Simulation summary

With DFT (r2SCAN), we obtain for Cu occupying Si sites at the (211) twin boundary of C11b WSi2 (substitutional at the most open Si site, one solute per 0.85 nm²) (remark: not checked against measurements) a segregation energy relative to a substitutional site in bulk WSi2 (negative = favorable segregation) of -0.43 eV.